Calculated properties

Task: estimate the DFT (PBEsol) result for LiO$_{2}$Cl (#63).
Answer: Voigt–Reuss–Hill shear modulus 13.91 GPa, Young's modulus E in the Hill approximation 35.64 GPa, Hill-averaged Poisson ratio 0.281, longitudinal wave speed c$_{L}$ in a polycrystal 4.527 km/s and polycrystalline shear wave velocity 2.497 km/s